Simulation summary

MnZn$_5$ (Cm); DFT-r2SCAN; elastic stiffness C44: 40.9 GPa; elastic stiffness C55: 44.7 GPa; elastic stiffness C66: 38.3 GPa; elastic stiffness C15: -1.9 GPa; elastic stiffness C25: 2.7 GPa; elastic stiffness C35: 0.4 GPa
TbIrSi (Pnma); DFT-r2SCAN; mean Bader basin volume V$_{Bader}$ of Tb: 15.7 Å^3; mean Bader basin volume V$_{Bader}$ of Ir: 23.5 Å^3; mean Bader basin volume V$_{Bader}$ of Si: 14.7 Å^3
C$_{14}$H$_{18}$CdO$_{12}$S$_2$ (P$\bar{1}$); r2SCAN+rVV10; number of electrons in occupied 4d states per Cd atom: 10; mean energy of the filled cadmium 4d states measured from the valence band edge: -6.60 eV; number of electrons in occupied 1s states per H atom: 0.5; mean energy of the filled hydrogen 1s states measured from the valence band edge: -6.61 eV; number of electrons in occupied 2p states per C atom: 2.6; mean energy of the filled carbon 2p states measured from the valence band edge: -4.83 eV
SnV6O12 (R-3); r2SCAN+U; V$_{zz}$(Sn): 8.76 ×10²¹ V/m²; Sn quadrupolar asymmetry parameter η$_Q$: 0.00; V$_{zz}$(V): -5.58 ×10²¹ V/m²; V quadrupolar asymmetry parameter η$_Q$: 0.21; abs(C$_Q$) for V: 7.02 MHz; highest ν$_{NQR}$(V): 1.50 MHz
Nb$_2$MnNi$_9$ (P4/mmm); DFT-r2SCAN; ħω_p: 2.07 eV; root mean square (RMS) electron velocity on the Fermi surface: 2.79 ×10⁵ m/s; interconnect figure of merit ρλ: 43.4 ×10⁻¹⁶ Ω m²; lowest plasma frequency ω$_p$: 1.51 eV; maximum plasma energy ħω_p: 2.30 eV; ρλ product along the best axis: 33.9 ×10⁻¹⁶ Ω m²
Ti$_2$NiRh$_2$ (Cmc2$_1$); DFT-r2SCAN; interband ε$_2$ at 0.5 eV: 65; interband ε$_2$ at 0.75 eV: 61; interband ε$_2$ at 1 eV: 45; interband ε$_2$ at 1.25 eV: 44; interband ε$_2$ at 1.5 eV: 39; interband ε$_2$ at 2 eV: 29
TlCuF$_2$ (P2$_1$/m); r2SCAN+rVV10; splitting of the top two valence bands: 0.24 eV
Mg$_{14}$AlSn (Amm2); DFT-r2SCAN; volume per atom: 22.1 Å³/atom